When Ce2W9O27 (cerium tungsten oxide) (R-3) is calculated with DFT-r2SCAN, the E_form is -2.52 eV/atom.

When LiAgLu2Te4 (lithium silver lutetium telluride) (R3m) is calculated with DFT-HSE06, the E_form is -1.24 eV/atom.